{"formula": "Mg4MnO5", "sg": "C2/m", "case": "temp. 600 K", "xc": "r2SCAN+U", "lattice thermal conductivity [W/(m K)]": 8.0, "isotopically pure lattice thermal conductivity [W/(m K)]": 8.1, "lattice thermal conductivity in 100 nm grains [W/(m K)]": 5.9, "lattice thermal diffusivity [mm²/s]": 2.0, "isochoric heat capacity [MJ/(m³ K)]": 4.00, "heat capacity weighted anharmonic linewidth percent of frequency": 3.1}